First-principles data

## KB3H8 (space group Cmcm)
r²SCAN results
remark: has imaginary modes
most imaginary phonon frequency: -26 cm-1
highest phonon frequency: 2572 cm-1
highest longitudinal phonon frequency at gamma: 2571 cm-1